First-principles data

crystal; space group; system; method; surface formation energy [J m-2]
Au2 Na1 (211); No. 227; -; r2SCAN meta-GGA; 0.79
Ba1 Ga2 Nb2 O12 Sr3 (110); No. 129; -; r2SCAN meta-GGA; 1.25
As2 Mg1 Ni4 (201); No. 136; spin polarization neglected; r2SCAN meta-GGA; 1.29
ordered Hf0.5Ti1.5S3 (11-26); No. 148; -; r2SCAN+rVV10; 0.89
La1 Mg1 Na1 O6 Te1 (100); No. 7; -; r2SCAN meta-GGA; 1.37
Al3 C1 Zr5 (11-20); No. 193; -; r2SCAN meta-GGA; 1.85
Al1 Hf2 Li1 N4 (010); No. 7; -; r2SCAN meta-GGA; 1.85
Li3BiZn2O6; C2/m; (131) surface; r2SCAN meta-GGA; 0.79
CuAl2PN4; Pmn21; (120) surface; r2SCAN+rVV10; 2.28
Hf4GaSn2N2; P-6m2; (0001) surface; r2SCAN meta-GGA; 0.33
Al1 Ru4 Sc1 Si1 Ti1 (100); No. 123; -; r2SCAN meta-GGA; 2.22
BaSiO3 (barium metasilicate); No. 62; (011) slab; r2SCAN meta-GGA; 0.47